Q: What does PBEsol on HSE06 geometries give for Rh on Si's site in diamond cubic Si in Fd-3m (charge 0, spin 1/2, about C3v symmetry, nucleus: Si with 4 Si at 2.35 to 2.36 Å, 5.88 Å from the atom with the most spin, mean of 3 alike) (remark: sensitive to the k-mesh; the isotropic part lacks core polarization)?
A: The Si-29 contact hyperfine constant is -7.90 MHz and the anisotropic ²⁹Si hyperfine constant b (A∥ = a + 2b) is -1.44 MHz.